{"formula": "HgZn2SeTe2", "sg": "I-4m2", "xc": "GGA-PBEsol", "remark": "doubtful: the gap is so narrow that the bands may be inverted", "hole eff. mass (directional harmonic avg.) [m0]": 0.064}